Computed values

We ran r2SCAN+rVV10 on a H adatom on Zn(0001) and found that its distance to the nearest Zn atom (at the easiest hop's saddle) is 1.60 Å, its height above the clean surface's outermost atom (at the easiest hop's saddle) is 1.96 Å, its Bader charge (at the easiest hop's saddle) is -0.37 e and its magnitude of its Hirshfeld spin moment (at the easiest hop's saddle) is 0.00 μB.